Compound & Case & Method & Remark & Result \\
\hline
a-HfO$_2$/a-In$_3$GaZn$_2$O$_8$ stack & In atom (bonded to 5 O at 2.05 to 2.34 Å and 1 F at 2.32 Å; bonded to the added F; 3.3 Å into the amorphous In3GaZn2O8 from the interface) at an O vacancy with added F (charge +1; 2.8 Å into the amorphous In3GaZn2O8 from the interface) in a stack & PBEsol ΔSCF on HSE06 geometries & atoms' shifts narrowly missed their lab check; one small model of the interface & In 3d CLS vs. mean BE inside defect-free a-In$_3$GaZn$_2$O$_8$ 0.42 eV; ΔE$_{init}$(In 3d) relative to the mean binding energy inside defect-free a-In$_3$GaZn$_2$O$_8$ 0.35 eV; core-hole relaxation contribution to the In 3d chemical shift vs. the defect-free a-In$_3$GaZn$_2$O$_8$ interior average 0.07 eV \\
a-In-Zn-O (cation ratio In:Zn = 2:1) & metal atom (of those within 4 Å) whose 1s level changes most at an O vacancy (charge +2) & r2SCAN ΔSCF & not checked against measurements; a learned potential made the glass; without the cell's charged background, about 0.2 eV higher per unit of positive charge; some sites aren't minima in HSE06; some sites include a lasting rearrangement of the glass & mean In 3d core-level binding-energy shift over 24 In sites (relative to the In mean in the defect-free film) 0.23 eV; lowest In 3d chemical shift from the mean indium binding energy in the defect-free film (24 sites where the atom is indium) -0.13 eV; ΔBE(In 3d) relative to the In mean in the defect-free film (max of 24 In sites) 0.72 eV; avg. ΔBE(In 3d) (5 sites bonded to 4 O, vs. mean In BE of the defect-free film) 0.38 eV; avg. ΔBE(In 3d) (16 sites bonded to 5 O, vs. mean In BE of the defect-free film) 0.20 eV; avg. ΔBE(In 3d) (3 sites bonded to 6 O, vs. mean In BE of the defect-free film) 0.17 eV \\
amorphous phase of In-Ga-Zn-O with 1:2:1 cation stoichiometry & In atom (neighbours O at 2.09, 2.17, 2.18, 2.19 and 2.25 Å; nearest metal Ga at 3.06 Å; 3.38 Å from the defect) at interstitial H (charge +1; as a hydroxyl; nearest metals Ga at 2.4 Å, Ga at 2.5 Å, In at 2.6 Å, Ga at 2.7 Å and In at 3.0 Å) & HSE06 ΔSCF on r2SCAN geometries & not checked against measurements; a learned potential made the glass; without the cell's charged background, about 0.2 eV higher per unit of positive charge & ΔBE(In 3d) relative to the In mean in the defect-free film 0.69 eV \\
amorphous phase of In-Ga-Zn-O with 3:1:1 cation stoichiometry & In atom (with a share of the trapped electrons; neighbours O at 2.17, 2.18 and 2.19 Å; nearest metal Zn at 3.01 Å; 1.89 Å from the defect) at an O vacancy with one H 2.7 Å away (charge -1; as H on metal; the missing O was bonded to 4 In; the metals nearest to the vacant site are In at 1.9 Å, In at 2.3 Å, In at 2.6 Å, In at 2.7 Å and In at 2.8 Å) & r2SCAN ΔSCF & not checked against measurements; a learned potential made the glass; it may ionize in a larger cell; metals trap two of the electrons, and in HSE06 such forms are almost never as stable as charge +1; without the cell's charged background, about 0.2 eV higher per unit of positive charge & ΔBE(In 3d) relative to the In mean in the defect-free film -0.62 eV \\